Within ωB97M-V/C-PCM//B3LYP-D4, the aqueous oxidation of the Si-Si bond of SiH2(OH)-SiH2OH (a cluster model of silicon) by peracetic acid (3 further explicit waters, etchant at 1 mol/L, multistep oxidation) (remark: this method missed its lab check) is found to have a Gibbs energy barrier at 25 °C (largest rise from the reactants or any minimum reached first) of 78.7 kJ/mol and a log10 of the Eyring rate per bond in s⁻¹ (25 °C, 1 mol/L of etchant) of -1.0.

the breaking of the Si-C bond by H2O attack on Si(OH)2F-CH3 (a molecular model of low-k organosilicate) in aqueous media (3 further explicit waters, in pure water, an alternative to the lowest path found, associative path) was studied in r2SCAN-D4/SMD//B3LYP-D4 (remark: this method missed its lab check), where its Gibbs energy barrier at 25 °C (largest rise from the reactants or any minimum reached first) equals 164.4 kJ/mol.

the aqueous oxidation of the Si-Si bond of Si(OH)3-SiH3 (a cluster model of silicon) by H2O2 (6 further explicit waters, etchant at 1 mol/L, multistep oxidation) was studied in ωB97M-V/C-PCM//B3LYP-D4 (remark: this method missed its lab check), where its Gibbs energy barrier at 25 °C (largest rise from the reactants or any minimum reached first) equals 99.1 kJ/mol and its log10 of the Eyring rate per bond in s⁻¹ (25 °C, 1 mol/L of etchant) equals -4.6.

Within DLPNO-CCSD(T)/CBS//B3LYP-D4 plus ωB97M-V/SMD solvation, the aqueous cleavage of the Si-O bond of Si(CH3)(OH)2-OSiH3 (a cluster model of a low-k organosilicate) by acid hydrolysis with H3O⁺ (3 further explicit waters, etchant at 1 mol/L, associative path) (remark: this method missed its lab check; probably too high, as the hydronium must stay beside the bond) is found to have a Gibbs energy barrier at 25 °C (largest rise from the reactants or any minimum reached first) of 94.6 kJ/mol and a log10 of the Eyring rate per bond in s⁻¹ (25 °C, 1 mol/L of etchant) of -3.8.

Within PBE0-D3(BJ)/SMD//B3LYP-D4, the oxidative attack of aqueous H2O2, accompanied by the H3O⁺ ion, on the In–P bond of the In(OH)2(H2O)-PH2 cluster representing InP (3 further explicit waters, etchant at 1 mol/L, its parts already together, multistep oxidation) (remark: this method missed its lab check; the metal has fewer neighbors than in many solids, so may react far more easily than its film; the metal may hold too few waters; ωB97M-V's barriers on metals are below measured ones) is found to have a Gibbs energy barrier at 25 °C (largest rise from the reactants or any minimum reached first, even off the path) of 96.0 kJ/mol and a log10 of the Eyring rate per bond in s⁻¹ (25 °C, 1 mol/L of preassociated etchant) of -4.0.

aqueous germanium–germanium bond oxidation in the Ge(GeH3)3–GeH3 cluster model of Ge with HO2⁻ as the oxidant (3 further explicit waters, etchant at 1 mol/L, an alternative to the lowest path found, one-step oxidation) was studied in ωB97M-V/C-PCM//B3LYP-D4 (remark: this method missed its lab check; ωB97M-V's barriers for Ge and SiGe are far above those from measured etch rates), where its Gibbs energy barrier at 25 °C (largest rise from the reactants or any minimum reached first) equals 110.9 kJ/mol.

the splitting of the SiHF-Si bond by F⁻ at a (100)-type edge atom of a water-solvated ten-atom silicon cage with dangling bonds saturated by hydrogen (3 further explicit waters, etchant at 1 mol/L, associative path) was studied in r2SCAN-D4/SMD//B3LYP-D4 (remark: this method missed its lab check; B3LYP-D4 and ωB97M-V disagree, so the saddle may be misplaced), where its Gibbs energy barrier at 25 °C (largest rise from the reactants or any minimum reached first) equals 50.1 kJ/mol and its log10 of the Eyring rate per bond in s⁻¹ (25 °C, 1 mol/L of etchant) equals 4.0.

Within ωB97M-V/SMD//B3LYP-D4, Si-Si bond cleavage in Si(SiH3)2F-SiH3 (a cluster model of silicon) by OH⁻ in aqueous solution (3 further explicit waters, etchant at 1 mol/L, associative path) (remark: this method missed its lab check; rough, as its top isn't a saddle) is found to have a Gibbs energy barrier at 25 °C (largest rise from the reactants or any minimum reached first) of 26.2 kJ/mol and a log10 of the Eyring rate per bond in s⁻¹ (25 °C, 1 mol/L of etchant) of 8.2.

the aqueous cleavage of the Si-O bond of Si(OH)2F-OSi(OH)3 (a cluster model of SiO2) by water (helped by NH4⁺) (3 further explicit waters, etchant at 1 mol/L, associative path) was studied in ωB97M-V/SMD//B3LYP-D4 (remark: this method missed its lab check), where its Gibbs energy barrier at 25 °C (largest rise from the reactants or any minimum reached first) equals 60.5 kJ/mol, its log10 of the Eyring rate per bond in s⁻¹ (25 °C, 1 mol/L of etchant) equals 2.2 and its log10 of the second-order Eyring rate constant per bond in L mol⁻¹ s⁻¹ (25 °C, dilute limit) equals 2.2.

the aqueous cleavage of the Si-Si bond of Si(SiH3)2(OH)-SiH3 (a cluster model of silicon) by F⁻ (4 further explicit waters, etchant at 1 mol/L, associative path) was studied in ωB97M-V/C-PCM//B3LYP-D4 (remark: this method missed its lab check), where its Gibbs energy barrier at 25 °C (largest rise from the reactants or any minimum reached first) equals 59.0 kJ/mol and its log10 of the Eyring rate per bond in s⁻¹ (25 °C, 1 mol/L of etchant) equals 2.5.

Within ωB97M-V/C-PCM//B3LYP-D4, the aqueous-phase oxidation of SiH2(OH)-SiH3 (a model cluster for silicon) by HO2⁻ at the Si-Si bond (3 further explicit waters, etchant at 1 mol/L, multistep oxidation) (remark: this method missed its lab check) is found to have a Gibbs energy barrier at 25 °C (largest rise from the reactants or any minimum reached first) of 24.5 kJ/mol and a log10 of the Eyring rate per bond in s⁻¹ (25 °C, 1 mol/L of etchant) of 8.5.

Within PBE0-D3(BJ)/SMD//B3LYP-D4, the aqueous cleavage of the Si-N bond of Si(NHSiH3)3-NH2 (a cluster model of silicon nitride) by HO2⁻ (keeping its O-O bond) (3 further explicit waters, etchant at 1 mol/L, an alternative to the lowest path found, associative path) (remark: this method missed its lab check; ωB97M-V's Si-N barriers are far below those from measured etch rates) is found to have a Gibbs energy barrier at 25 °C (largest rise from the reactants or any minimum reached first) of 47.5 kJ/mol.